First-principles data

Task: estimate the PET-OMat-S+D3(BJ) (machine-learned potential) result for monoclinic Bi1 Sb3 Se3 Te3 (Pm).
Answer: shear modulus (Hill average) 19.54 GPa, Young's modulus (Hill average) 49.55 GPa and Poisson's ratio (Hill average) 0.268